Formula & Space group & Case & Method & Incompressibility [GPa] \\
\hline
Ti2Co4GeAl & P4/mmm & - & MACE-MPA-0 (machine-learned potential) & 185 \\
Zn4O3Se & No. 121 & cell parameters taken from Zn4O3S & PBEsol & 138 \\
SnBi2ZrO6 (tin bismuth zirconium oxide) & No. 146 & - & MACE-MPA-0+D3(BJ) (machine-learned potential) & 71 \\
Cd4MgS2Se3 & No. 160 & - & PET-OMat-S (machine-learned potential) & 48 \\